{"compound": "Al2In2Pd7Pt", "space_group": "Pm, no. 6", "method": "RPBE", "remark": "+2.54 eV on another face", "DFT-RPBE adsorption energy of atomic oxygen minus that of CO [eV]": 1.71}